First-principles data

rhombohedral Sn2Si3 (tin silicide) (R3m, no. 160) by BEEF-vdW -> computed VBM–CBM gap 0.00 eV
monoclinic TlIn3P2Bi2 (C2, no. 5) by r2SCAN -> highest Γ-point phonon frequency of the simulation cell 299.4 cm-1, mixing energy relative to In2PBi and Tl2PBi in the I-42d structure 2.29 meV atom⁻¹
monoclinic Au4AgIn intermetallic (C2/m, no. 12), under uniaxial strain of +1.6% in the [001] direction, other dimensions fixed by SCAN -> density of states within about 0.2 eV of the Fermi energy 0.306 states/eV per atom
tetragonal Hf2Nb2Ga intermetallic (I4/mmm, no. 139) by HSE06 -> volume per atom 19.0 A^3/atom
Pt2AgSn (Fm-3m) by LDA -> volume per atom 16.2 A^3/atom
cubic Re3Sn intermetallic (Pm-3n, no. 223) by r2SCAN-L -> heat of formation 0.66 eV per atom
rhombohedral NaBiS2 (sodium bismuth sulfide) (R-3m, no. 166) by PBEsol -> volume per atom 23.5 A^3/atom
monoclinic LuFCl2 (C2/c, no. 15), at 8 gigapascals by BLYP+D3 -> volume per atom 18.1 A^3/atom